DFT results

HSE run on CoZnSnO4 (Imma, orthorhombic), neutral Zn vacancy defect (Vac_Zn), 28-atom cell finished: theoretical widest gap near the Fermi level = 1.199 eV, theoretical gap between filled and empty levels = 0.000 eV, net spin moment of the cell = 12 μB, largest spin moment on one atom = 2.940 μB
r²SCAN run on Ir2Zn2Ga (P4/mbm), neutral Zn vacancy, 30-atom cell finished: density of states within about 0.4 eV of the Fermi level = 0.178 states/eV per atom